DFT results

With HSE06-D3(BJ)//r2SCAN+rVV10, we obtain for the reaction N-H* + Ti(C5Me5)(OMe)3 → N-Ti(C5Me5)(OMe)2* + MeOH (first ligand exchange) on β-Si3N4(0001) terminated with 6.0 NH2 and 6.0 NH groups per nm² (in-plane supercell area of 1.50 nm²) a theoretical thin-slab E_g including surface states prior to reaction of 4.14 eV, a position of the slab's highest filled level on the vacuum scale prior to the reaction step of -4.86 eV, an energy of the slab's lowest unoccupied state relative to the vacuum level before reaction of -0.73 eV, a theoretical thin-slab band gap including surface states at the transition state of 3.19 eV, a theoretical thin-slab band gap including surface states after the reaction and removal of any gaseous product of 3.61 eV and a highest occupied level of the slab relative to the vacuum level after the reaction and removal of any gaseous product of -4.58 eV.

With r2SCAN+rVV10, we obtain for the reaction ZrCp(NMe2)3 → Zr(C5H5)(NMe2)2* + NMe2* (dissociative adsorption) on clean, OH-free siloxane surface of α-quartz SiO2(0001) (in-plane supercell area of 1.44 nm²) (remark: one edge is a state of the slab's back) a theoretical thin-slab E_g including surface states prior to reaction of 6.52 eV.

With HSE06-D3(BJ)//r2SCAN+rVV10, we obtain for the etch step (*Si)2(*SiH)Si• + Br2(g) → (*Si)2(*SiH)SiBr + Br(g) (the dangling bond taking Br from Br2) on Si(100)-(2×1), with one H on each dimer atom (1.18 nm² cell) (remark: its k-points omit Γ, so the gap may be too wide) a theoretical E_g of the thin slab before reaction, surface states included of 1.47 eV, a vacuum-referenced highest occupied eigenvalue of the slab prior to the step of -5.29 eV, a slab LUMO energy vs. vacuum before the reaction step of -3.82 eV, a theoretical thin-slab band gap including surface states after the reaction step and removal of any gaseous product of 2.10 eV, a highest occupied energy level of the slab relative to vacuum after the reaction step and removal of any gaseous product of -5.72 eV and a lowest unoccupied orbital energy ε_LUMO of the slab relative to E_vac (post-step, any volatile product removed) of -3.61 eV.

Calculations on the etch step (*Ge)(*GeH)(*Si)SiH + H2O2(g) → (*GeH)(*Si)SiH(OH) + *Ge(OH) (H2O2 breaking the Si-Ge back bond) on Si0.5Ge0.5(100)-(2×1), with one H on each dimer atom (at the Si that starts bonded to H at 1.49, Si at 2.36, Ge at 2.40 and Ge at 2.45 Å, whose 2.40 Å bond breaks, 1.22 nm² cell) with HSE06-D3(BJ)//r2SCAN+rVV10 (remark: its k-points omit Γ, so the gap may be too wide; one random arrangement of the alloy) yield a theoretical E_g of the thin slab before reaction, surface states included of 2.07 eV, a vacuum-referenced highest occupied eigenvalue of the slab prior to the step of -5.26 eV, a slab LUMO energy vs. vacuum before the reaction step of -3.19 eV, a theoretical thin-slab band gap including surface states after the reaction step and removal of any gaseous product of 2.22 eV, a highest occupied energy level of the slab relative to vacuum after the reaction step and removal of any gaseous product of -5.18 eV and a lowest unoccupied orbital energy ε_LUMO of the slab relative to E_vac (post-step, any volatile product removed) of -2.96 eV.